Task: estimate the PET-OMat-S (machine-learned potential) result for substitutional P on the S site in GeSiS<sub>4</sub> (I-4) (on 1 of 20 sublattice sites).
Answer: substitution energy 1.8 eV

Q: What does DFT-LDA give for substitutional Se on the S site (site 2 of 5) in a sheet of Zr<sub>3</sub>Hf<sub>2</sub>S<sub>10</sub> (on 1 of 20 sublattice sites) (remark: doubtful: it includes the strain energy of another functional's geometry)?
A: The substitution energy is 0.6 eV.